Calculated properties

With r2SCAN meta-GGA, we obtain for the (001) surface of Sr2SnO4 (Cmce) (ending in half a plane of O over O) a change in distance of the outermost O atoms from the slab midplane on relaxation of -0.39 angstrom.
With HSE06 hybrid DFT, we obtain for the H-vacancy pair (H_i–V_O) in sinoite (disilicon dinitride oxide) (remark: shallow levels aren't counted) a most negative stable charge state of -2 e.
Calculations on interstitial Pd (Pd_i) in MgPd2PtO6 (magnesium palladium platinum oxide) (Cmmm) with r2SCAN with HSE06 band edges (remark: further charges may be stable) yield an unpaired-electron count n_unp at a net charge of +1 of 1.
With r2SCAN with HSE06 band edges, we obtain for Na at an interstitial site (Na_i) in β-silicon carbide (defect formation energy minimized over growth conditions) a defect formation energy at the valence band maximum (q = +1) of 5.20 eV and a defect formation energy at the valence band maximum (q = 0) of 7.39 eV.
Calculations on the S-S pair (S_O–S_O) in monoclinic hafnium dioxide with PBE0 (remark: the host may rearrange around S_O–S_O(+8); S_O–S_O(+8) may not be converged; S_O–S_O(+6) may not be converged; the host may rearrange around S_O–S_O(+6); a level of S_O–S_O may be missing) yield a (+6/+8) charge transition level above the VBM of 1.08 eV.
With r2SCAN meta-GGA, we obtain for the (21-34) facet of Y6RuO12 (yttrium ruthenium oxide) (R-3) (terminated by 2 O over Y2O) a sphere-integrated magnetisation of the outermost ruthenium atoms of 0.70 μ_B.
With HSE06 hybrid DFT, we obtain for H at an interstitial site (H_i) in Y5ScN6 (yttrium scandium nitride) (C2/m) a (0/+1) charge transition level above the VBM of 1.07 eV and a (0/+1) charge transition level below the CBM of 0.00 eV.
With r2SCAN meta-GGA, we obtain for the (001) facet of IrSiSe (P21/c) (terminated by Se over Si) a direction-averaged surface stress (tensile positive) of -0.1 N/m.